With GGA-PBEsol, we obtain for hexagonal Ni6TaHf in #187 (remark: without LO-TO splitting) a maximum zone-center phonon frequency (no LO-TO splitting) of 270 cm⁻¹.
With GGA-PBEsol, we obtain for orthorhombic ZnCd2MgTe4 in #25 a volume per atom of 32.3 Å^3/atom.
With r²SCAN, we obtain for rhombohedral MoNa3O3F3 in #146 a calculated E_g (direct) of 4.611 eV.
With WC, we obtain for tetragonal BeNaAs in #129 a hole effective mass (harmonic mean over directions) of 0.270 m_e.
With HSE, we obtain for tetragonal Ta4Ti3ZrSi4 in #107 a volume per atom of 16.8 Å^3/atom.
Calculations on cubic CaSrGe in #216 with GGA-PBEsol yield a bulk modulus K of 33 GPa.
Calculations on trigonal AlGa7N5As3 in #156 (-3% (0001) biaxial strain) with SOGGA yield a mean density of states in a window of roughly ±0.4 eV centred on E_F of 0.120 states/eV per atom, an E_strained − E_unstrained of 21.50 meV atom⁻¹ and a direction-averaged in-plane stress σ_ip (positive for tension) of -7.941 GPa.
Calculations on tetragonal InTlCuAgTe4 in #82 with PET-OMat-S (machine-learned potential) yield a volume per atom of 33.7 Å^3/atom.
Calculations on MgH2 in Fm-3m with PET-OMAD-S (machine-learned potential) yield a total energy with respect to the rutile-type structure of 76.47 meV atom⁻¹.
With GGA-PBEsol, we obtain for hexagonal Al3CoSc3Si2 in #189 a mean density of states in a window of roughly ±0.2 eV centred on E_F of 0.340 states/eV per atom, an arithmetic mean of the Voigt and Reuss shear moduli of 90.57 GPa, a Young's modulus (Voigt–Reuss–Hill average) of 215.2 GPa, a C11 of 219.6 GPa, a C12 of 54.05 GPa and a C13 of 69.69 GPa.
Calculations on triclinic KCsSb2SSe3 in #1 with HSE yield a calculated energy band gap of 2.27 eV.
Calculations on tetragonal SnHgCu2S4 in #121 (under uniaxial strain of +2% in the [110] direction, other dimensions fixed) with GGA-PBEsol yield an E_strained − E_unstrained of 3.014 meV atom⁻¹ and a longitudinal stress in uniaxial tension (+) or compression (−) of 2.292 GPa.